We ran PBE0-D3(BJ)/SMD//B3LYP-D4 on the aqueous oxidation of the Si-C bond of Si(OH)3-CH2SiH3 (a cluster model of SiC or SiCO) by peracetic acid (stepwise oxidative pathway, 1 M etchant, 3 added explicit waters) (remark: this method missed its lab check) and found that its Gibbs free energy barrier at 25 °C (largest rise from the reactants or any preceding minimum) is 134.0 kJ/mol and its log10(k_Eyring/s⁻¹) per bond at 25 °C with 1 mol/L etchant is -10.7.